DFT results

Calculations on HfSnS<sub>4</sub> (C2/m) with vdW-DF-cx yield an average DOS within approximately ±0.2 eV of the Fermi level of 0.120 states/eV per atom.
With revPBE, we obtain for CuAgInSn (P3m1) an average DOS within approximately ±0.2 eV of the Fermi level of 0.376 states/eV per atom and an average electron speed at the Fermi level of 9.708 10⁵ m/s.
Calculations on orthorhombic tungsten diphosphide(010) surface (thickness t = 5.6 Å) with AM05 yield an average DOS within approximately ±0.2 eV of the Fermi level of 0.306 states/eV per atom.
With DFT-PBEsol, we obtain for the (10-10) surface of RhCo2 (P-3m1) (8.9 Å film) an average DOS within approximately ±0.2 eV of the Fermi level of 1.240 states/eV per atom, a spin polarization ratio near the Fermi energy of -27.28 % and a largest local spin magnetic moment μ<sub>spin</sub> of 1.882 Bohr magnetons.